Calculated properties

We ran RPBE on rescaled r2SCAN geometries on a free-standing 3.04 nm thick (110) film of NiAl in Pm-3m (15 atomic layers) and found that its electronic density of states at the Fermi energy, N(EF) is 0.446 states/(eV atom). We ran PBEsol + non-self-consistent spin-orbit coupling on rescaled r2SCAN geometries on a free-standing wire, 1.85 nm across and running along [100], of IrAl in Pm-3m, no. 221 (60 atoms per unit cell, composition Al30Ir30) and found that its electronic density of states at the Fermi energy, N(EF) is 0.329 states/(eV atom). When a free-standing (111) slab, 1.45 nm thick, of Cu (copper) in Fm-3m, no. 225 (7-layer slab) is calculated with PBEsol on rescaled r2SCAN geometries, the electronic density of states at the Fermi energy, N(EF) is 0.324 states/(eV atom). We ran RPBE on rescaled r2SCAN geometries on a free-standing (100) slab, 0.84 nm thick, of PtSi (platinum monosilicide) in Pnma, no. 62 (12 atomic planes, both surfaces ending in Si 0.96 Å above the adjacent Pt plane as cut) and found that its electronic density of states at the Fermi energy, N(EF) is 0.267 states/(eV atom). We ran RPBE on rescaled r2SCAN geometries on a free-standing (110) slab, 0.68 nm thick, of WSi2 (tungsten silicide) in I4/mmm, no. 139 (3-layer slab) and found that its electronic density of states at the Fermi energy, N(EF) is 0.923 states/(eV atom). We ran RPBE on rescaled r2SCAN geometries on a free-standing (111) slab, 1.42 nm thick, of Ag (elemental silver) in Fm-3m, no. 225 (6-layer slab) and found that its electronic density of states at the Fermi energy, N(EF) is 0.302 states/(eV atom). When antisite disorder in NiSi in Pnma (long-range order parameter 0.50, where 1 is ordered and 0 random) is calculated with LDA on PBEsol geometries (remark: the lattice partly rebuilt itself on relaxing; a cell changed shape, which a film might not allow), the electronic density of states at the Fermi energy, N(EF) is 0.36 states/(eV atom) and the E − E_perfect per atom is 0.204 eV/atom. When a free-standing (110) slab, 1.47 nm thick, of RhAl (rhodium aluminide) in Pm-3m, no. 221 (7-layer slab) is calculated with RPBE on rescaled r2SCAN geometries, the electronic density of states at the Fermi energy, N(EF) is 0.296 states/(eV atom). When a free-standing wire, 1.5 nm across and running along [0001], of Os (osmium) in P6_3/mmc, no. 194 (54 atoms in one repeat length) is calculated with r2SCAN (remark: magnetic here, unlike the bulk, perhaps spuriously; functionals differ widely on its moments), the electronic density of states at the Fermi energy, N(EF) is 0.875 states/(eV atom). We ran RPBE on rescaled r2SCAN geometries on a free-standing (010) slab, 0.62 nm thick, of TiSi2 (titanium disilicide) in Fddd, no. 70 (slab of 9 atomic planes with two silicon-terminated surfaces, each cut 0.72 Å above the next titanium plane, indexed with a shortest and c longest) and found that its electronic density of states at the Fermi energy, N(EF) is 0.602 states/(eV atom). We ran r2SCAN on a free-standing 1.69 nm thick (111) film of PtAl in P213 (24 atomic layers, unlike faces with the top one Pt-terminated and cut 0.87 Å above the next Al layer) and found that its electronic density of states at the Fermi energy, N(EF) is 0.266 states/(eV atom). When a free-standing (110) slab, 0.99 nm thick, of CuAl2 (copper dialuminide) in I4/mcm, no. 140 (atomic layers: 9, termination: Al on both faces, as-cut spacing to next Al layer: 1.35 Å, adsorbate: ordered H on top face, coverage: 4.9 atoms/nm²) is calculated with PBEsol on rescaled r2SCAN geometries, the Fermi-level DOS normalized per conductor atom is 0.377 states/(eV atom). When a free-standing 0.8 nm thick (0001) film of MoP in P-6m2 (5 atomic layers, both faces Mo-terminated, with 5.5 H atoms/nm² adsorbed in an ordered layer on the top face) is calculated with PBEsol on rescaled r2SCAN geometries (remark: functionals differ widely on its moments), the Fermi-level DOS normalized per conductor atom is 1.38 states/(eV atom). We ran r2SCAN on a free-standing wire, 0.75 nm across and running along [2-1-10], of TaN (tantalum mononitride) in P-6m2, no. 187 (12 atoms per unit cell, composition Ta6N6) (remark: magnetic here, unlike the bulk, perhaps spuriously; functionals differ widely on its moments) and found that its electronic density of states at the Fermi energy, N(EF) is 0.323 states/(eV atom). We ran r2SCAN on PBEsol geometries on randomly distributed Ti_Hf substitutional defects in HfN (hafnium mononitride) in Fm-3m, no. 225 (Hf-site fraction 6%, overall site fraction 2.9/100) and found that its electronic density of states at the Fermi energy, N(EF) is 0.29 states/(eV atom). When a random distribution of aluminum vacancies in Mo3Al in Pm-3n, no. 223 (Al-site fraction 12%, overall site fraction 3.1/100) is calculated with PBEsol, the electronic density of states at the Fermi energy, N(EF) is 0.30 states/(eV atom).